Computed values

Task: estimate the r²SCAN result for an O atom (bonded to 4 In at 2.17 to 2.31 Å) in amorphous oxide with a metal composition of In:Ga:Zn = 4:1:1 (quenched, defect-free, sample ID 2) (remark: such values missed their lab check; a learned potential made the glass).
Answer: ¹⁷O NMR quadrupolar coupling parameter C_Q -1.97 MHz and EFG tensor asymmetry 0.56

Task: estimate the ωB97X-D3(BJ) result for gaseous CH2I⁺ (singlet, cation of: iodomethyl radical).
Answer: harmonic frequency ω_1 (of 6 modes, lowest first) 796 cm^-1, harmonic frequency ω_2 (of 6 modes, lowest first) 894 cm^-1, harmonic frequency ω_3 (of 6 modes, lowest first) 1045 cm^-1, harmonic frequency ω_4 (of 6 modes, lowest first) 1438 cm^-1, harmonic frequency ω_5 (of 6 modes, lowest first) 3144 cm^-1 and harmonic frequency ω_6 (of 6 modes, lowest first) 3276 cm^-1

Q: What does PBEsol ΔSCF on r²SCAN geometries give for a H interstitial (H_i) in alpha-tin(II) oxide (P4/nmm) (charge +1, atom: Sn with 3 O at 2.12 to 2.19 Å, 4.1 Å from the defect) (remark: such values missed their lab check, which had only other elements)?
A: The Sn 3d BE shift vs. pristine crystal is 0.20 eV.

Q: What does r²SCAN give for Co substituting for Si at the coincidence interface of B20 CoSi(001) with N-terminated TiN(111) (substituting on the most open Si site, one antisite atom per 1.15 nm², matched at 6:15 surface cells, rotated by 0°, TiN strained by 1.5% and -2.4%) (remark: not checked against measurements; an idealized interface, with no sites tried inside the TiN; the host has moments that may be an artifact; the interface was relaxed in a higher electronic state)?
A: The ΔE_seg from a substitutional site in bulk CoSi (negative = attractive) is -0.63 eV.

Task: estimate the transition-state theory on HSE06-D3(BJ)//r²SCAN+rVV10 result for the reaction O-H* + MoCl5 → O-MoCl4* + HCl at a full inhibitor layer of 1,2,4-triazole (bound by triazole + OH* → C2H2N3* + H2O; 2.7 per nm²) on a-Al2O3 with a surface OH coverage of 7.2 per nm² (surface cell area 1.11 nm², p = 10 Pa) (remark: not checked against measurements; one patch of a glass that a learned potential made; the slab has a lower form; with estimated vibrations).
Answer: E_a(from adsorbed state, 400 °C) in the Arrhenius rate law 1.25 eV, decadic logarithm of the rate coefficient in s⁻¹ for reaction out of the adsorbed state at 400 °C 3.8, decadic logarithm of the reverse reaction rate constant, k in s⁻¹, at 400 °C 7.2 and log10 of the reaction probability at 400 °C -0.9

Task: estimate the HSE06-D3(BJ)//r²SCAN+rVV10 result for the reaction RuO2(μ-O)2* + H2 → (RuO2(μ-O)2·H2)* (with its H-H bond parted) on amorphous Si3N4 with 4.3 NH2 and 4.3 NH per nm², carrying the product of RuO4 → RuO4* (with new covalent bonds) (1.16 nm² periodic slab model) (remark: not checked against measurements; its edge-sharing tetrahedra may be unusually reactive; one patch of a glass that a learned potential made; the precursor's own reaction is doubtful; the slab has a lower form).
Answer: energy change of reaction from isolated reactants to adsorbed products -2.78 eV

Q: What does rev-vdW-DF2 give for atomic F adsorbed on bare Cu(110) (coverage 0.93 per nm²) (remark: the same calculation in r2SCAN+rVV10 missed its lab check)?
A: The E_ads (negative for stable adsorption) is -4.38 eV and the binding energy relative to ½ F2 (negative = more stable than ½ F2) is -3.20 eV.

Task: estimate the TASK result for extra O atom at an interstitial site near the amorphous Al2O3/amorphous InGaZnO4 interface (0.8 Å into the amorphous InGaZnO4 from interface 1, bonded to 1 O at charge +2, bonded to 1 Al + 1 Ga + 1 Zn at charge -2) (remark: one site in one model; shallow levels aren't counted; includes a wider rearrangement of the stack; the defect moves or rebonds away from this site).
Answer: stable charge state at the VBM of amorphous InGaZnO4 2 e and defect charge state with the Fermi level at the conduction band edge of amorphous InGaZnO4 -2 e

Task: estimate the scalar-relativistic MP2 result for an isolated pair of neutral B and Mn atoms (lowest electronic state found, relative to the separate atoms) (remark: not checked against measurements; less sure, as one determinant describes the pair poorly; far from CCSD(T), as second order isn't enough).
Answer: interatomic potential at 1.5 Å -1.271 eV

Q: What does DD-PBE0 give for O interstitial in amorphous Ga2O3 (site that forms a peroxide in charge state 0, with O–Ga bond lengths of 1.95 and 1.97 Å for one O and 1.91 and 2.03 Å for the other, E_F at the CBM, referenced to ½O2) (remark: a learned potential made the glass; not checked against measurements, and a related check on crystals missed; a single hole may be bound too weakly; one site in one model)?
A: The energy of formation for charge state -1 is -0.85 eV.

Q: What does r²SCAN on r²SCAN+rVV10 geometries give for a free-standing (100) film of 6 cation layers cut from polar orthorhombic (Pca21) Hf0.5Zr0.5O2 (polar axis c, Hf and Zr in alternate planes, with 4 H2O taken up on each face per 26 Å² cell) (remark: the same calculation in r2SCAN+rVV10 missed its lab check)?
A: The specific surface energy (mean of both faces, relative to the crystal and free H2O at 0 K) is -0.98 J/m2 and the ΔE per adsorbed H2O with respect to the clean film (negative when adsorption is favored) is -1.026 eV.

Q: What does ωB97M-V//ωB97X-D3(BJ) give for RuF3(NH2)⁻(g) → RuF2(NH2)(g) + F⁻(g) (remark: not checked against measurements; a ground state's spin is unsure)?
A: The 0 K dissociation energy is 3.60 eV.